Computed values

Task: estimate the GFN1-xTB (tight binding) result for Ti3S5Se [P3m1] (remark: doubtful: it relaxed to a cell whose proportions differ from the given one's by over 8%).
Answer: density of states within about 0.4 eV of the Fermi level 0.663 states/eV per atom

Q: What does DFT-LDA give for NbW$_{2}$CrP$_{2}$ [P4mm]?
A: The density of states within about 0.4 eV of the Fermi level is 0.571 states/eV per atom.

Q: What does rSCAN give for NbTiO$_{4}$ [Cm] (remark: doubtful)?
A: The density of states within about 0.4 eV of the Fermi level is 0.377 states/eV per atom.

Task: estimate the r2SCAN+D3(BJ) result for an antimony dopant on a tellurium site in HfZrSe$_{3}$Te [P3m1] (on 1 of 4 sublattice sites).
Answer: density of states within about 0.4 eV of the Fermi level 0.187 states/eV per atom

Task: estimate the DFT (PBE) result for Ta$_{2}$Nb$_{4}$C$_{3}$N$_{3}$ [P3m1].
Answer: density of states within about 0.4 eV of the Fermi level 0.392 states/eV per atom

Task: estimate the r2SCAN meta-GGA result for WVC [P3m1].
Answer: density of states within about 0.4 eV of the Fermi level 0.454 states/eV per atom

Task: estimate the r2SCAN meta-GGA result for C15 ZrV$_{2}$ [Fd$\bar{3}$m].
Answer: density of states within about 0.4 eV of the Fermi level 1.967 states/eV per atom

Q: What does RPBE give for Te$_{2}$MoO$_{9}$ [Cmmm] (remark: doubtful)?
A: The density of states within about 0.4 eV of the Fermi level is 0.163 states/eV per atom.

Task: estimate the DFT-LDA result for CdSnPAs [R3m].
Answer: density of states within about 0.4 eV of the Fermi level 0.256 states/eV per atom

Task: estimate the vdW-DF-cx result for a neutral silicon antisite on the carbon site in carborundum [I4/mmm] (32-atom supercell at +2% (001) epitaxial strain).
Answer: density of states within about 0.4 eV of the Fermi level 0.150 states/eV per atom

Q: What does DFT-LDA give for an iodine dopant on a selenium site (site 1 of 4) in Mo$_{3}$NbS$_{4}$Se$_{4}$ [P3m1] (on 1 of 12 sublattice sites)?
A: The density of states within about 0.4 eV of the Fermi level is 0.255 states/eV per atom.

Task: estimate the DFT-LDA result for TiRu$_{2}$Al [P4/mmm] (remark: doubtful: the average over energy may be far from the value at the Fermi level itself, and can even change the other way).
Answer: density of states within about 0.4 eV of the Fermi level 0.546 states/eV per atom

Q: What does r2SCAN meta-GGA give for WGeSi [Cmcm]?
A: The density of states within about 0.4 eV of the Fermi level is 0.161 states/eV per atom.

Task: estimate the rVV10 result for Mo$_{2}$V$_{2}$SeTe$_{7}$ [P3m1].
Answer: density of states within about 0.4 eV of the Fermi level 0.400 states/eV per atom, spin polarisation near the Fermi level -8.99 % and largest spin moment on one atom 0.945 μB

Q: What does DFT (PBEsol) give for a nickel dopant on a manganese site in manganese monotelluride [P6$_{3}$/mmc] (on 1 of 18 sublattice sites)?
A: The density of states within about 0.4 eV of the Fermi level is 0.479 states/eV per atom, the spin polarisation near the Fermi level is 6.08 %, the net spin moment of the cell is 3.801 μB and the largest spin moment on one atom is 3.776 μB.

Q: What does DFT-LDA give for a neutral gallium antisite on the silver site in silver gallate [P3m1] (36 atoms/cell)?
A: The density of states within about 0.4 eV of the Fermi level is 0.077 states/eV per atom.

Task: estimate the DFT-LDA result for FeNi [Pm$\bar{3}$m].
Answer: density of states within about 0.4 eV of the Fermi level 1.536 states/eV per atom, spin polarisation near the Fermi level -77.40 % and largest spin moment on one atom 2.702 μB
Experimentally, Fe0.5Ni0.5 (alloy, Fm-3m) has an ordered moment of 2.6 μB (for Fe, neutron diffraction and magnetometry).

Q: What does r2SCAN meta-GGA give for a neutral La vacancy in LaAgSb2 [P4/nmm] (32-atom cell)?
A: The density of states within about 0.4 eV of the Fermi level is 0.440 states/eV per atom.

Q: What does DFT (PBEsol) give for a neutral nitrogen vacancy in tantalum(III) nitride [P$\bar{6}$m2] (36-atom supercell at -2.4% (0001) epitaxial strain)?
A: The density of states within about 0.4 eV of the Fermi level is 0.157 states/eV per atom.

Task: estimate the DFT (PBEsol) result for TaNbCr4 [F-43m].
Answer: density of states within about 0.4 eV of the Fermi level 1.087 states/eV per atom

Q: What does DFT (PBE) give for a neutral germanium vacancy (site 3 of 4) in SnSi$_{3}$Ge$_{4}$ [R3m] (32 atoms/cell)?
A: The density of states within about 0.4 eV of the Fermi level is 0.218 states/eV per atom.

Task: estimate the r2SCAN+rVV10 result for a neutral S-on-Mo antisite in VMoSTe3 [P3m1] (24-atom cell).
Answer: density of states within about 0.4 eV of the Fermi level 0.380 states/eV per atom, spin polarisation near the Fermi level 11.97 %, net spin moment of the cell 5.761 μB and largest spin moment on one atom 1.185 μB

Q: What does r2SCAN meta-GGA give for Hf$_{4}$C$_{3}$N [Pm$\bar{3}$m]?
A: The density of states within about 0.4 eV of the Fermi level is 0.160 states/eV per atom, the shear modulus (Hill average) is 205.6 GPa, the Young's modulus (Hill average) is 486.9 GPa, the energy of mixing from HfN and HfC in the Fm-3m structure is -65.92 meV/atom, the Poisson's ratio (Hill average) is 0.184 and the longitudinal speed of sound in a polycrystal is 6.406 km/s.

Q: What does DFT (PBE) give for hcp scandium?
A: The density of states within about 0.4 eV of the Fermi level is 1.640 states/eV per atom.